formula  space group  system  functional  remark  result
PdSe2  Pbca, no. 61  neutral selenium monovacancy (V_{Se}), selenium-rich, 24 atoms/cell  DFT (r2SCAN)  doubtful: it includes the strain energy of another functional's geometry  formation energy 1.0 eV
In3Ga2P3As2  Imm2, no. 44  neutral gallium-on-phosphorus antisite (Ga_{P}) (site 2 of 3), 30-atom cell, chemical potentials of the pure elements  DFT-LDA  -  formation energy 2.1 eV
Li2ClBr(11-20) slab  P3m1, no. 156  12.0 Å thick layer  DFT (PBEsol)  -  surface energy 0.2 J/m2
In3Ga3Sb5P  P31m, no. 157  -  PET-OMat-S+D3(BJ) (machine-learned potential)  -  formation energy -0.1 eV/atom